| crystal | space group | case | method | remark | result |
|---|---|---|---|---|---|
| the reaction MoOCl4* + SiH3* → MoOCl3* + SiH3Cl* on Si-terminated tetragonal MoSi2(112) | - | - | harmonic transition-state theory on r2SCAN+rVV10//rev-vdW-DF2 | the same calculation in rev-vdW-DF2 missed its lab check on barriers; the path may rise further; only an estimate, as no saddle converged | log10(k_rev/s⁻¹) at 300 °C, per site at unit coverages 4.6 |
| cubic gallium(III) phosphide | - | Mo-on-Ga substitution, charge state -1, free-carrier scattering neglected | r2SCAN + T-matrix and Boltzmann transport | this method missed its lab check on dopants that give free carriers; the defect's scattering is probably a little low | defect density required to reduce the lattice thermal conductivity by 10% at room temperature 3.5e+19 per cm³; defect density required to reduce the lattice thermal conductivity by 50% at room temperature 5e+20 per cm³ |
| asymmetric 46.4° grain boundary (12 -11 5)/(16 -3 -5) (Σ29) in CsCl-type NiAl | - | - | DFT (r2SCAN) | - | Vxs/A 0.26 Å; shortest Al–Al interatomic distance 2.55 Å; min. Al-Ni interatomic distance, d_min 2.26 Å; shortest Ni–Ni interatomic distance 2.39 Å |
| non-crystalline SiO2 with 4.1 surface OH groups per square nanometer | - | reaction [C4H12NSi]* + Mo(C6H6)2 → [C4H12NSi]Mo(C6H6)* + C6H6 at a full inhibitor layer of bis(dimethylamino)dimethylsilane (bound by SiMe2(NMe2)2 + H* → SiC4H12N* + C2H7N; 2.1 per nm²), 1.45 nm² periodic slab model | ωB97M-V//r2SCAN+rVV10 | not checked against measurements; a structure isn't fully relaxed; one patch of a glass that a learned potential made; the slab has a lower form | ΔE, separated reactants → separated products 1.86 eV |
| beta-Si3N4 | P63/m | Ti on Si's site next to interstitial H, charge 0, spin 1/2, about Cs symmetry, nucleus: Si with 4 N at 1.69 to 1.76 Å, 2.96 Å from the atom with the most spin, mean of 2 alike | hybrid DFT (HSE06) | the isotropic part lacks core polarization | ²⁹Si principal hyperfine coupling constant (smallest in magnitude) -4.06 MHz; ²⁹Si principal hyperfine coupling constant (intermediate in magnitude) -4.85 MHz; ²⁹Si A-tensor eigenvalue of greatest magnitude -5.56 MHz |
| gas-phase dissociative electron attachment e⁻ + Mg(NH2)(NEtMe) → Mg(NH2) + NEtMe⁻ | - | - | r2SCAN-D4//ωB97X-D3(BJ) | not checked against measurements | thermodynamic threshold energy at 0 K 2.18 eV |
| amorphous In-Ga-Zn oxide (In:Ga:Zn = 3:1:2) | - | O atom (bonded to 3 In and 1 Zn; 3.33 Å from the defect) at interstitial H (charge -1; as a hydroxyl; nearest metals In at 2.6 Å, In at 2.6 Å, Ga at 2.7 Å, Zn at 2.8 Å and In at 3.1 Å) | DFT (r2SCAN) | such values missed their lab check; a learned potential made the glass; it may ionize in a larger cell; metals trap two of the electrons, and in HSE06 such forms are almost never as stable as charge +1 | ¹⁷O NMR quadrupolar coupling parameter C_Q -1.51 MHz; asymmetry ηQ of the quadrupole coupling tensor 0.39 |
| ferroelectric lithium tantalate | R3c, No. 161 | interstitial C | hybrid DFT (HSE06) | a lower state may be missing; this method missed its lab check | most positive thermodynamically stable charge state 4 e; lowest charge state that is stable -2 e |
| a-InGaZnO4 obtained at a quenching rate of 270 K ps⁻¹ | - | Zn atom (bonded to 4 O; 2.28 Å from the defect) at interstitial H (charge -1; as a hydroxyl; nearest metals Zn at 2.3 Å, In at 2.5 Å, In at 2.6 Å, In at 2.7 Å and In at 2.9 Å) | LAK on r2SCAN geometries | such values missed their lab check; a learned potential made the glass; metals trap two of the electrons, and in HSE06 such forms are almost never as stable as charge +1 | ⁶⁷Zn C_Q 28.3 MHz |
| t-phase HfO2 (P42/nmc) with 6.25% Al (cation-site basis) and 1.56% compensating O vacancies (O-site basis) | - | εxx = εyy = -2% referred to the polar phase's (001) plane, this phase's own lowest-energy orientation, one SQS realization, Hf30Al2O63 | DFT (r2SCAN) | not checked against measurements; the tetragonal cell is distorted, and is tetragonal only on average | shortest pseudocubic lattice parameter 4.910 Å; intermediate pseudocubic lattice constant 5.139 Å; largest of the three pseudocubic cell lengths 5.211 Å |
| clean (0001) facet of Ru | - | reaction [C2H2N3]H* + HfCp(NMe2)3 → [C2H2N3]Hf(C5H5)(NMe2)2* + HNMe2 (HfCp(NMe2)3 = (cyclopentadienyl)tris(dimethylamido)hafnium) at a full inhibitor layer of 1,2,4-triazole (bound by triazole → C2H3N3*; 3.8 per nm²), less one molecule per cell,, 1.57 nm² periodic slab, gas held at 10 Pa | transition-state theory on r2SCAN+rVV10 | not checked against measurements; the separated products may be too high; with estimated vibrations | Arrhenius activation energy for product desorption into the gas phase at 250 °C 1.35 eV; log10 A (s⁻¹) for desorption of the gaseous product at 250 °C 19.0; common logarithm of k_des in s⁻¹ for the volatile product at 250 °C 6.0 |
| Cl replacing Si at the coincidence interface between Si-terminated CoSi2(111) and Si-terminated 3C-SiC(111) | - | solute at an Si site, 1.0 Å from the interface plane, 1.10 nm² of interface per solute atom, matching 9:13 surface unit cells, rotated 13.9°, SiC at 1.5% and 1.5% strain | DFT (r2SCAN) | not checked against measurements; an idealized interface, with no sites tried inside the SiC | segregation energy E_seg (zero: solute substituting in bulk CoSi2, negative: bound) -1.32 eV |
| orthorhombic iridium monosilicide | Pnma, No. 62 | (1 0 2) surface, outer planes as cut: Ir/Si/Ir/Si at depths of 0.0/0.6/0.9/1.0 Å, axes: 5.6 × 3.3 × 6.3 Å | RPBE//rev-vdW-DF2 | not checked against measurements | surface energy per unit area 2.0 J/m² |
| SiCl3CH2CHCH2 adsorbed on Co/Si-terminated CoSi(100) | - | - | r2SCAN+rVV10//rev-vdW-DF2 | the same calculation in rev-vdW-DF2 missed its lab check; an adsorbed state has a lower form, perhaps behind a barrier; the slab's lower magnetic state isn't used | adsorption energy (negative values indicate binding) -1.84 eV; ΔEf [CH4(g)/SiH4(g)/HCl(g)/H2(g) reference] -1.17 eV |
| amorphous In-Ga-Zn oxide (In:Ga:Zn = 5:1:3) | - | O atom (neighbours Ga at 1.86 Å (which has 4 O), Zn at 1.97 Å (4 O), In at 2.19 Å (5 O), In at 2.35 Å (6 O); 3.06 Å from the defect) at an O vacancy holding one H (charge 0; as H on metal; the missing O was bonded to 2 In, 1 Ga and 1 Zn; nearest metals In at 2.0 Å, In at 2.0 Å, In at 2.6 Å, In at 3.3 Å and Ga at 3.5 Å) | LAK on r2SCAN geometries | not checked against measurements; a learned potential made the glass; the structure isn't a minimum in HSE06; it may ionize in a larger cell; this form is never the stable one in HSE06 | contact hyperfine parameter for O-17 -42.5 MHz; smallest-magnitude principal component of the oxygen-17 hyperfine interaction -34.8 MHz; ¹⁷O hyperfine tensor eigenvalue of second-largest magnitude -35.0 MHz; ¹⁷O hyperfine tensor eigenvalue of greatest magnitude -57.7 MHz |
| hydroxylated monoclinic ZrO2(-111), with 4.5 bridging OH per nm² | - | reaction Zr(NMe2)4 → Zr(NMe2)3* + NMe2* (with further changes of bonds; Zr(NMe2)4 = tetrakis(dimethylamido)zirconium), 1.33 nm² cell | HSE06-D3(BJ)//r2SCAN+rVV10 | r2SCAN+rVV10 missed its lab check on barriers; a lower path may exist; includes a rearrangement of the surface | activation energy from the adsorbed state 1.30 eV |